[rev-vdW-DF2] (111)-oriented silicon with hydrogen surface termination outside the reaction site, band of the Si-H stretch of SiH bonded to three Si (2 modes per cell) beside the reacting site before the step SiH2Cl2(g) → SiHCl2* + H* (at two neighbouring top atoms (bare Si and bare Si)), slab model with a cell area of 1.2 nm² (remark: not checked against measurements): IR intensity per cell with the field normal to the surface = 27 km/mol
[rev-vdW-DF2] α-cristobalite SiO2(101) surface with 4.9 single silanol groups per nm², band of the N-H stretch of hydrogen-bonded NH2 bonded to Mo (one mode per cell) at the reacting site after the step O-MoOCl3* + NH3 → O-MoOCl2(NH2)* + HCl (earlier: MoOCl4 binds at O-H and loses Cl as HCl), slab model with a cell area of 1.6 nm² (remark: not checked against measurements; the product may have lower forms): IR intensity per cell with the field normal to the surface = 67 km/mol
[PBEsol] β-Si3N4(0001) with no adsorbed species, band of the C-H stretch of CH3 bonded to Si (the higher in wavenumber of 2 such; one mode per cell) at the reacting site after the step SiMe3(NMe2) → SiMe3* + NMe2*, slab model with a cell area of 1.5 nm² (remark: not checked against measurements; the product may have lower forms; rough, from few k-points): IR intensity per cell summed over both in-plane directions = 7.3 km/mol
[PBEsol] clean Ru(0001) surface, band of the antisymmetric deformation of CH3 bonded to Ru and Si (the lower in wavenumber of 2 such; 2 modes per cell) at the reacting site after the step SiHMe3 → SiMe3* + H*, slab model with a cell area of 1.0 nm² (remark: not checked against measurements; the product may have lower forms): IR intensity per cell with the field normal to the surface = 0.1 km/mol
[PBEsol] amorphous InGaZnO4 with no adsorbates, band of the antisymmetric C-H stretch of CH3 bonded to Al (4 modes per cell) at the reacting site before the step AlMe2* → AlMe* + Me* (earlier: AlMe3 monomer dissociates at its bond to Me), slab model with a cell area of 1.2 nm² (remark: not checked against measurements; one small patch, and a learned potential made the glass): IR intensity per cell with the field normal to the surface = 4.4 km/mol
[rev-vdW-DF2] (0001)-oriented α-Al2O3 with a hydroxylated surface (15.3 bridging OH sites/nm²), band of the antisymmetric C-H stretch of CH3 bonded to Si (6 modes per cell) at the reacting site before the step O-SiMe3* + TiCl4 → O-TiCl3* + SiMe3Cl (earlier: SiMe3(NMe2) binds at O-H and loses NMe2 as HNMe2), slab model with a cell area of 1.4 nm² (remark: not checked against measurements): IR intensity per cell with the field normal to the surface = 30 km/mol
[PBEsol] clean Mo(110) surface, band of the antisymmetric stretch of H bonded to Mo and Si (mixed with the symmetric stretch of H bonded to Mo and Si; the higher in wavenumber of 2 such; one mode per cell) at the reacting site before the step SiH2Cl* → SiH2* + Cl* (earlier: SiH2Cl2 dissociates at its bond to Cl), slab model with a cell area of 1.1 nm² (remark: not checked against measurements): IR intensity per cell with the field normal to the surface = 2.5 km/mol